Simulation summary

optB86b-vdW gives parallel bilayer BN on the sliding pathway with initial state Ab Bc and final state Ab Ca (under a vertical pressure of 0.5 GPa, sites lettered from the bottom, anions in capitals) (remark: not checked against measurements) a peak interlayer shear stress of 319 MPa.
optB86b-vdW gives an antiparallel bilayer of GaS sliding from AbbA BaaB to AbbA CbbC stacking (sites lettered from the bottom, anions in capitals) (remark: not checked against measurements) a peak interlayer shear stress (out of AbbA CbbC stacking) of 298 MPa.
LDA predicts that an antiparallel bilayer of GaSe-type AlSe on GaSe sliding from AbbA BaaB to AbbA CbbC stacking (sites lettered from the bottom, anions in capitals, strained to a common lattice) (remark: not checked against measurements) has a peak interlayer shear stress (out of AbbA BaaB stacking) of 258 MPa.
LDA predicts that a bilayer of SnSSe (S-Sn-Se from the bottom) on GaSe sliding from AbbA BcA to AbbA CaB stacking (sites lettered from the bottom, anions in capitals, strained to a common lattice) (remark: not checked against measurements) has a peak interlayer shear stress (out of AbbA BcA stacking) of 437 MPa.